{"compound": "Q³ α-cristobalite SiO2(101) surface (4.9 SiOH nm⁻²)", "system": "band of the Si-O stretch of OH bonded to Si (mixed with the motion of the slab's own bonds; bend of OH bonded to Si; 5 modes per cell) at the reacting site before the step O-Ru(C5H5)(CO)2* + H2O → O-Ru(OH)(CO)2* + CpH (earlier: RuCpEt(CO)2 binds at O-H and loses Et as C2H6), 1.6 nm² cell", "method": "r²SCAN+rVV10", "remark": "such values missed their lab check in r2SCAN+rVV10", "harmonic wavenumber (intensity-weighted mean) [cm-1]": 915, "harmonic wavenumber with D in place of H [cm-1]": 905}
{"compound": "bare RuAl(110) surface", "system": "ordered monolayer of the thiol C12H10S (R-SH → RS* + ½ H2, R = biphenyl-4-yl)", "method": "r²SCAN+rVV10 on rev-vdW-DF2 geometries", "remark": "not checked against measurements; r2SCAN+rVV10's magnetism here may be an artefact; a small difference, which magnifies errors; at one density or more, a ring has leant over, and binds through its carbons", "reaction energy per added molecule (on going from 3.19 to 3.99 per nm², negative if favourable) [eV]": -2.4}